We ran PET-MAD-S 1.6 (machine-learned potential) on an Au_In⁰ center in Au₅Ag₄In₂ [Pbam] (relative to the pure elements, supercell of 44 atoms) and found that its ΔEf is 0.4 eV.